Calculated properties

According to PBEsol on HSE06 geometries, B on Si's site in 4H-SiC [P63mc] (4H polytype, charge 0, spin 1/2, on the hexagonal site of Si, about Cs symmetry, nucleus: Si with 4 C at 1.86 to 1.89 Å, 1.86 Å from the atom with the most spin) (remark: the isotropic part lacks core polarization) has an isotropic ²⁹Si hyperfine coupling a of 16.8 MHz and an axial ²⁹Si hyperfine coupling b (A∥ = a + 2b) of 0.10 MHz.
At the rev-vdW-DF2//r²SCAN+rVV10 level, the reaction Hf(OtBu)4 → C16H35HfO4* + H* (by C-H scission; Hf(OtBu)4 = tetrakis(tert-butoxo)hafnium) at a full inhibitor layer of ethanol (bound by EtOH → C2H5O* + ½ H2; 6.7 per nm²), less one molecule per cell, on pristine W(110) (1.48 nm² supercell) (remark: not checked against measurements; an unconfirmed saddle; the inhibitors move aside, over an unknown barrier; the reference layer relaxed to a lower form) shows a transition-state energy (relative to the separated reactants) of 1.51 eV, an activation barrier (from the adsorbed state) of 2.30 eV and a shift of the transition-state energy by the inhibitor (inhibited less uninhibited surface, each at its best site) of 3.74 eV.